The phosphorus–titanium complex (P_Si–Ti_Hf) in zircon-type hafnium silicate (charge -2, C1 symmetry, atom: the defect's P, with 3 O and 1 Si as neighbours) was studied in r2SCAN, where its on-site force constant along the stiffest axis (all other atoms fixed) equals 53.4 eV/Å², its self-force constant along the middle principal axis with the rest of the lattice frozen equals 48.4 eV/Å² and its minimum principal value of the onsite force-constant tensor Φ_ii (all other atoms clamped) equals 37.3 eV/Å². Within r2SCAN, O on As's site next to Si on Al's site in zinc-blende AlAs [F-43m] (charge 0, C3v symmetry, atom: the defect's Si, with 3 As as neighbours) is found to have an on-site force constant along the stiffest axis (all other atoms fixed) of 7.85 eV/Å², a self-force constant along the middle principal axis with the rest of the lattice frozen of 7.83 eV/Å² and a minimum principal value of the onsite force-constant tensor Φ_ii (all other atoms clamped) of 7.52 eV/Å². Hydrogen in an interstitial position (H_i) in alpha-tin monoxide [P4/nmm] (charge +1, C1 but nearly Cs symmetry, atom: the defect's H, with 1 O as neighbours) was studied in r2SCAN (remark: the structure may be metastable in r2SCAN), where its on-site force constant along the stiffest axis (all other atoms fixed) equals 37.3 eV/Å², its self-force constant along the middle principal axis with the rest of the lattice frozen equals 3.92 eV/Å², its minimum principal value of the onsite force-constant tensor Φ_ii (all other atoms clamped) equals 2.27 eV/Å² and its harmonic zero-point energy difference (H minus D) equals 88 meV. Within r2SCAN, Na on Hf's site in monoclinic HfO2 [P21/c] (charge -3, C1 symmetry, atom: the defect's Na, with 7 O as neighbours) is found to have an on-site force constant along the stiffest axis (all other atoms fixed) of 7.30 eV/Å², a self-force constant along the middle principal axis with the rest of the lattice frozen of 6.73 eV/Å² and a minimum principal value of the onsite force-constant tensor Φ_ii (all other atoms clamped) of 5.29 eV/Å². Within r2SCAN, sulfur incorporated on the oxygen sublattice (S_O) in α-aluminum oxide (charge 0, C2 symmetry, atom: the defect's S, with 4 Al as neighbours) is found to have an on-site force constant along the stiffest axis (all other atoms fixed) of 41.0 eV/Å², a self-force constant along the middle principal axis with the rest of the lattice frozen of 30.0 eV/Å² and a minimum principal value of the onsite force-constant tensor Φ_ii (all other atoms clamped) of 13.2 eV/Å². Within r2SCAN, Al on Si's site next to B on Si's site in 3C-SiC [F-43m] (3C polytype, charge -1, Cs symmetry, atom: the defect's B, with 4 C as neighbours) is found to have an on-site force constant along the stiffest axis (all other atoms fixed) of 16.5 eV/Å², a self-force constant along the middle principal axis with the rest of the lattice frozen of 15.7 eV/Å² and a minimum principal value of the onsite force-constant tensor Φ_ii (all other atoms clamped) of 6.95 eV/Å². The oxygen–oxygen complex (O_P–O_P) in gallium phosphide (GaP) (charge -2, C1 symmetry, atom: the defect's O with the longer distance to its nearest Ga, with 3 Ga as neighbours) was studied in r2SCAN (remark: the cell may be too small), where its on-site force constant along the stiffest axis (all other atoms fixed) equals 13.3 eV/Å², its self-force constant along the middle principal axis with the rest of the lattice frozen equals 10.9 eV/Å² and its minimum principal value of the onsite force-constant tensor Φ_ii (all other atoms clamped) equals 3.85 eV/Å². The boron–nitrogen complex (B_Al–N_i) in aluminum nitride (AlN) (charge +3, Cs symmetry, atom: the defect's B, with 3 N as neighbours) was studied in r2SCAN (remark: the structure may be metastable in r2SCAN), where its on-site force constant along the stiffest axis (all other atoms fixed) equals 40.6 eV/Å², its self-force constant along the middle principal axis with the rest of the lattice frozen equals 38.4 eV/Å² and its minimum principal value of the onsite force-constant tensor Φ_ii (all other atoms clamped) equals 16.2 eV/Å².